formula; functional; remark; thermochemical threshold at 0 K [eV]
gas-phase dissociative ionization e⁻ + HfEtCl3 → HfCl3 + C2H5⁺ + 2 e⁻; ωB97M-V//ωB97X-D3(BJ); not checked against measurements; 11.19
gas-phase dissociative electron attachment e⁻ + SiF(OMe) → Si(OMe) + F⁻; CCSD(T)//ωB97X-D3(BJ); not checked against measurements; 3.18
gas-phase ion-pair dissociation e⁻ + InH3(OH2) → InH2(OH2)⁺ + H⁻ + e⁻; ωB97M-V//ωB97X-D3(BJ); not checked against measurements; 8.13
the gas-phase dissociative ionization e⁻ + SnMe(SiH3) → SnMe + SiH3⁺ + 2 e⁻; B2GP-PLYP-D3(BJ)//ωB97X-D3(BJ); not checked against measurements; 10.22
the gas-phase ion-pair formation e⁻ + SiCl2(NMe2) → SiCl(NMe2)⁺ + Cl⁻ + e⁻; PBE0-D3(BJ)//ωB97X-D3(BJ); not checked against measurements; 7.75
gas-phase dissociative ionization e⁻ + TiCp2Cl2 → TiCpCl2⁺ + Cp + 2 e⁻; PBE0-D3(BJ)//ωB97X-D3(BJ); not checked against measurements; 9.97
the gas-phase ion-pair formation e⁻ + GeMe3(SiH3) → GeMe2(SiH3)⁺ + CH3⁻ + e⁻; ωB97M-V//ωB97X-D3(BJ); not checked against measurements; 9.68
dissociative ionization of gaseous RhOBr into RhBr + O⁺ + 2 e⁻ by electron impact; ωB97M-V//ωB97X-D3(BJ); not checked against measurements; 17.27
dissociation of an isolated CCl2Br molecule into CCl2 and Br⁻ upon capture of a free electron; r2SCAN-D4//ωB97X-D3(BJ); not checked against measurements; -0.88
the gas-phase ion-pair formation e⁻ + LaHCl2 → LaCl2⁺ + H⁻ + e⁻; PBE0-D3(BJ)//ωB97X-D3(BJ); not checked against measurements; 8.13
gas-phase dissociative ionization e⁻ + Mo(EtCp)(NO) → Mo(EtCp)⁺ (rearranged) + NO + 2 e⁻; B2GP-PLYP-D3(BJ)//ωB97X-D3(BJ); "not checked against measurements; a ground state's spin is unsure; spin-contaminated"; 8.74
LaCl2⁻ formation through loss of neutral SiH3 in DEA to gaseous La(SiH3)Cl2; CCSD(T)//ωB97X-D3(BJ); not checked against measurements; 0.91